{"formula": "C3H10CdCl2O2S", "sg": "Pna2_1, no. 33", "xc": "r2SCAN+rVV10", "second-order elastic constant C11 [GPa]": 23.2, "second-order elastic constant C12 [GPa]": 11.5, "second-order elastic constant C13 [GPa]": 7.5, "second-order elastic constant C22 [GPa]": 18.6, "second-order elastic constant C23 [GPa]": 8.9, "second-order elastic constant C33 [GPa]": 34.4}
{"formula": "YIrGa2", "sg": "Cmcm, no. 63", "xc": "DFT-r2SCAN", "second-order elastic constant C44 [GPa]": 56.6, "second-order elastic constant C55 [GPa]": 79.5, "second-order elastic constant C66 [GPa]": 15.0}
{"formula": "SnAsSe3", "sg": "P6_3mc, no. 186", "xc": "r2SCAN+rVV10", "second-order elastic constant C11 [GPa]": 85.2, "second-order elastic constant C12 [GPa]": 41.6, "second-order elastic constant C13 [GPa]": 24.1, "second-order elastic constant C33 [GPa]": 44.5, "second-order elastic constant C44 [GPa]": 13.1}
{"formula": "ScAgAu2Ga2", "sg": "P-3m1, no. 164", "xc": "DFT-r2SCAN", "second-order elastic constant C11 [GPa]": 192, "second-order elastic constant C12 [GPa]": 110, "second-order elastic constant C13 [GPa]": 71.3, "second-order elastic constant C33 [GPa]": 112, "second-order elastic constant C44 [GPa]": 23.2, "second-order elastic constant C14 [GPa]": 5.8}
{"formula": "Ti4CrAl3", "sg": "P4/mmm, no. 123", "xc": "DFT-r2SCAN", "second-order elastic constant C11 [GPa]": 191, "second-order elastic constant C12 [GPa]": 88.1, "second-order elastic constant C13 [GPa]": 109, "second-order elastic constant C33 [GPa]": 134, "second-order elastic constant C44 [GPa]": 94.9, "second-order elastic constant C66 [GPa]": 79.7}
{"formula": "NiNb2Te2O10", "sg": "P-1, no. 2", "xc": "r2SCAN+U", "second-order elastic constant C44 [GPa]": 56.5, "second-order elastic constant C55 [GPa]": 46.0, "second-order elastic constant C66 [GPa]": 61.4, "second-order elastic constant C14 [GPa]": 10.6, "second-order elastic constant C15 [GPa]": -2.0, "second-order elastic constant C16 [GPa]": -12.6}
{"formula": "MgIrCuZn", "sg": "Pmmm, no. 47", "xc": "DFT-r2SCAN", "second-order elastic constant C44 [GPa]": 93.9, "second-order elastic constant C55 [GPa]": 87.2, "second-order elastic constant C66 [GPa]": 107}
{"formula": "Sc2GaSn", "sg": "P2_1/m, no. 11", "xc": "DFT-r2SCAN", "second-order elastic constant C46 [GPa]": 17.3}
{"formula": "sodium hexafluorophosphate (NaPF6)", "sg": "Fm-3m, no. 225", "xc": "DFT-r2SCAN", "second-order elastic constant C11 [GPa]": 69.2, "second-order elastic constant C12 [GPa]": 5.8, "second-order elastic constant C44 [GPa]": 4.6}
{"formula": "ScCu6Al6", "sg": "Immm, no. 71", "xc": "DFT-r2SCAN", "second-order elastic constant C44 [GPa]": 71.8, "second-order elastic constant C55 [GPa]": 85.1, "second-order elastic constant C66 [GPa]": 78.0}
{"formula": "C20H24N2O14Rb2", "sg": "P-1, no. 2", "xc": "r2SCAN+rVV10", "second-order elastic constant C24 [GPa]": -1.2, "second-order elastic constant C25 [GPa]": -1.0, "second-order elastic constant C26 [GPa]": 1.2, "second-order elastic constant C34 [GPa]": -3.8, "second-order elastic constant C35 [GPa]": -5.6, "second-order elastic constant C36 [GPa]": 1.7}
{"formula": "Li6Sr3Nb2O11", "sg": "Pmma, no. 51", "xc": "DFT-r2SCAN", "second-order elastic constant C11 [GPa]": 192, "second-order elastic constant C12 [GPa]": 52.7, "second-order elastic constant C13 [GPa]": 58.6, "second-order elastic constant C22 [GPa]": 193, "second-order elastic constant C23 [GPa]": 61.5, "second-order elastic constant C33 [GPa]": 182}